- CoAl in Pm-3m, free-standing 1.4 nm thick (110) film, 7 atomic layers, 300 K, current along [001]: PBEsol (remark: not checked against measurements) G_ball/W (ΔEF = -0.2 eV) 13.1 G₀/nm, G_ball/W (ΔEF = -0.1 eV) 12.6 G₀/nm, G_ball/W (ΔEF = +0.1 eV) 11.2 G₀/nm, G_ball/W (ΔEF = +0.2 eV) 11.4 G₀/nm
- Si at the coincidence interface of Mo(110) with Si-terminated 3C-SiC(111), solute replacing the most compressed Mo atom, one per 0.84 nm², 6:5 surface-cell coincidence, 19.5° rotation, strain on SiC 2.3% and 0.2%: r2SCAN (remark: not checked against measurements; an idealized interface, with no sites tried inside the SiC) dopant or impurity segregation energy, bulk Mo substitutional site as zero (negative if trapped) -0.06 eV
- InGaZnO4 quenched into the amorphous state at 3 K ps⁻¹, In atom (with a share of the trapped electrons; neighbours O at 2.16, 2.22, 2.24, 2.27 and 2.36 Å; nearest metal Ga at 2.76 Å; 4.39 Å from the defect) at interstitial H (charge -1; as a hydroxyl; nearest metals Zn at 2.3 Å, Zn at 2.5 Å, In at 2.6 Å, In at 2.6 Å and Ga at 3.0 Å): r2SCAN (remark: such values missed their lab check, which had only other elements; a learned potential made the glass; it may ionize in a larger cell; metals trap two of the electrons, and in HSE06 such forms are almost never as stable as charge +1) ¹¹⁵In NQCC (C_Q) 128 MHz, EFG tensor asymmetry 0.59
- hexagonal Zr5Ir3 in P6_3/mcm, hexagonal, structure optimized with r2SCAN: PBEsol specific Sharvin conductance, (0001) plane 0.581 ×10¹⁵ S/m², specific Sharvin conductance, (10-10) plane 0.274 ×10¹⁵ S/m², specific Sharvin conductance, (11-20) plane 0.274 ×10¹⁵ S/m², specific Sharvin conductance, (10-11) plane 0.507 ×10¹⁵ S/m²
- free pair of neutral ruthenium and osmium atoms, spin-polarized (unrestricted), lowest state found: scalar-relativistic r2SCAN net number of unpaired spins at a separation of 1.1 Å 4, net number of unpaired spins at a separation of 1.2 Å 2, net number of unpaired spins at a separation of 1.3 Å 2, net number of unpaired spins at a separation of 1.4 Å 2, net number of unpaired spins at a separation of 1.5 Å 2, net number of unpaired spins at a separation of 1.6 Å 2
- amorphous Si3N4 surface with 4.3 NH2 nm⁻² and 4.3 NH nm⁻², reaction N-H* + MoCl5 → N-MoCl4* + HCl at a full inhibitor layer of benzenethiol (bound by PhSH + NH2* → C6H5S* + NH3; 3.4 per nm²), 1.16 nm² supercell, gas pressure 10 Pa: transition-state theory on HSE06-D3(BJ)//r2SCAN+rVV10 (remark: not checked against measurements; its edge-sharing tetrahedra may be unusually reactive; one patch of a glass that a learned potential made; the slab has a lower form; with estimated vibrations) log10 of the site-normalized net reaction rate in s⁻¹ at 250 °C, with competing channels neglected -21.4, log10 of the site-normalized net reaction rate in s⁻¹ at 400 °C, with competing channels neglected -17.1, log10 of the site-normalized net reaction rate in s⁻¹ at 550 °C, with competing channels neglected -14.3
- cubic Cu in Fm-3m, cubic, brittle cleavage along a (111) sheet of V solutes occupying Cu lattice sites, 1 V per 4 primitive in-plane unit cells (planar density 4.52 × 10¹⁴ cm⁻²), electrically neutral cell, fracture plane between layers initially 2.06 Å apart: r2SCAN+rVV10 on r2SCAN geometries (remark: not checked against measurements) relaxed W_sep (total for the two surfaces) 3.75 J m⁻²
- free-standing HfO2 slab (parent phase: monoclinic P21/c, orientation: (-111), cation layers: 8), after in-plane lattice relaxation, areas referred to the as-cut slab, bare surfaces: r2SCAN+rVV10 (remark: not checked against measurements) distance between cation planes 1 and 2, counting inward from the surface (average of top and bottom faces) 3.160 Å, distance between cation planes 2 and 3, counting inward from the surface (average of top and bottom faces) 3.150 Å, distance between cation planes 3 and 4, counting inward from the surface (average of top and bottom faces) 3.148 Å, distance between cation planes 4 and 5, counting inward from the surface (average of top and bottom faces) 3.147 Å
- hydroxylated wurtzite ZnO(0001), with 5.6 bridging OH per nm², reaction O-H* + SiMe3(NMe2) → O-SiMe3* + HNMe2 (first ligand exchange), 1.08 nm² cell: rev-vdW-DF2//r2SCAN+rVV10 (remark: not checked against measurements; a more strongly bound state lies off this path; the polar slab has an unscreened field) E_ads before reaction (negative = bound) -0.63 eV
- gaseous InH(OiPr), name: hydrido(isopropoxo)indium: PBE0-D3(BJ)//ωB97X-D3(BJ) (remark: not checked against measurements) VIE 7.63 eV, IE_ad 6.72 eV, EA_vert 1.23 eV, adiabatic EA 1.78 eV, VDE (anion) 2.13 eV
- HCOO(a) → HCO(a) + O(a) on the Ir(211) facet: r2SCAN+rVV10//rev-vdW-DF2 (remark: not checked against measurements) reaction energy with each species adsorbed separately 0.02 eV
- gas-phase dissociative electron attachment e⁻ + Nb(NtBu)(NEt2)2 → Nb(NtBu)(NEt2) + NEt2⁻: B2GP-PLYP-D3(BJ)//ωB97X-D3(BJ) (remark: not checked against measurements; a ground state's spin is unsure) thermochemical threshold at 0 K 3.42 eV